Simulation summary

- gaseous Sb(NCO)3⁻, doublet, anion of: tris(isocyanato)antimony: ωB97X-D3(BJ) shortest Sb-N distance (center to ligand) 2.044 Å, longest Sb-N distance (center to ligand) 2.283 Å, smallest N-Sb-N angle 84 degrees, largest N-Sb-N angle 169 degrees